| formula | symmetry | case | experimental value | functional | remark | specific surface energy [J m⁻²] |
|---|---|---|---|---|---|---|
| lithium copper sulfide LiCuS₂ | Pnnm | (100) face, thickness t = 8.8 Å | - | PBE | doubtful: it includes the strain energy of another functional's geometry | 0.25 |
| PbSnSSe | R3m | (11-20) face, thickness t = 8.4 Å | - | TPSS | doubtful: it includes the strain energy of another functional's geometry | 0.21 |
| V | Im-3m | (311) surface, 5.9 Å film | V (bcc, Im-3m): mean surface energy = 2.5 J/m² | MEAM (force field) | - | 2.67 |
| intermetallic AgCuAl | I4mm | (100) face, thickness t = 7.9 Å | - | MACE-MPA-0 (machine-learned potential) | - | 1.19 |
| intermetallic LuIn₃ | Pm-3m | (111) face, thickness t = 5.2 Å | - | PBEsol | - | 0.88 |
| CaSc2ZrO6 | P21/c | (010) surface, 10.3 Å film | - | PBEsol | - | 0.55 |
| Ga4C3 | R-3m | (11-20) surface, 5.1 Å film | - | PBEsol | - | 1.58 |
| Cd₅SSe₂Te₂ | R3m | (11-20) face, thickness t = 4.5 Å | - | PW91 | doubtful: it includes the strain energy of another functional's geometry | 0.22 |
| Cd₂ZnSeTe₂ | P3m1 | (11-20) face, thickness t = 4.4 Å | - | PBEsol | - | 0.25 |
| HgCdSeTe | R3m | (11-20) face, thickness t = 4.6 Å | - | PBE+D3 | doubtful: it includes the strain energy of another functional's geometry | 0.34 |
| PdNi | P-6m2 | (11-20) surface, 5.3 Å film | - | r2SCAN | doubtful: it includes the strain energy of another functional's geometry | 1.70 |
| Cd3Se2S | Cmc21 | (010) surface, 11.0 Å film | - | MACE-MPA-0 (machine-learned potential) | - | 0.25 |
| PbSb2O6-type SrSb₂O₆ | P-31m | (11-20) face, thickness t = 10.7 Å | - | r2SCAN | doubtful: it includes the strain energy of another functional's geometry | 1.35 |
| iridium nickel silicide IrNiSi₂ | Pmm2 | (110) face, thickness t = 4.5 Å | - | SevenNet-0 (machine-learned potential) | - | 0.79 |
| ordered W₀.₅Mo₀.₅ | P2₁/m | (001) face, thickness t = 20.5 Å | - | EAM (force field) | - | 3.12 |
| C49 TiSi₂ | Cmcm | (001) face, thickness t = 8.9 Å | - | PET-MAD-S 1.6 (machine-learned potential) | - | 1.87 |
| ScInGaN3 | P3m1 | (11-20) surface, 4.8 Å film | - | PBEsol | - | 2.21 |
| ordered Hf₀.₅Zr₀.₅O₂ | P2₁/m | (001) face, thickness t = 21.4 Å | - | RPBE | doubtful: it includes the strain energy of another functional's geometry | 0.71 |
| indium scandium oxide InScO₃ | C2/m | (001) face, thickness t = 19.9 Å | - | PBE | - | 0.72 |
| TaNbFe4Al2 | R-3m | (11-20) surface, 8.4 Å film | - | PBE | doubtful | 2.73 |
| HInO₂ | Pmn2₁ | (100) face, thickness t = 6.7 Å | - | PBE | - | 1.00 |
| ordered Ta₀.₅Nb₀.₅C | P-6m2 | (11-20) face, thickness t = 4.5 Å | - | LDA | - | 2.99 |
| barium silver tin sulfide BaAg₂SnS₄ | I222 | (010) face, thickness t = 10.7 Å | - | LDA | doubtful: it includes the strain energy of another functional's geometry | 0.39 |
| ordered Hf₀.₅Ti₀.₅N | P4/mmm | (110) face, thickness t = 4.4 Å | - | PBE | doubtful: it includes the strain energy of another functional's geometry | 1.42 |
| Hg4ZnSe5 | R3m | (11-20) surface, 4.4 Å film | - | PBE | - | 0.09 |
| titanium niobium silicide TiNbSi₂ | Immm | (010) face, thickness t = 8.9 Å | - | PET-OMat-S (machine-learned potential) | - | 1.10 |
| wurtzite BN | - | (11-20) face, thickness t = 12.8 Å | - | non-SCC DFTB+LJ (tight binding) | - | 1.49 |
| monoclinic Nb₆C₅ | C2/m | (110) face, thickness t = 13.6 Å | - | PBEsol | doubtful: it includes the strain energy of another functional's geometry | 3.13 |
| MgSb2 | P21/m | (010) surface, 10.1 Å film | - | PBEsol | - | 0.49 |
| intermetallic Sc₂In | P6₃/mmc | (10-10) face, thickness t = 8.6 Å | - | PBEsol | - | 1.42 |
| β-ZnP₂ | - | (001) face, thickness t = 11.2 Å | - | PET-MAD-S 1.6 (machine-learned potential) | - | 0.85 |
| Lu | P6₃/mmc | (0001) face, thickness t = 13.4 Å | - | PBEsol | - | 1.30 |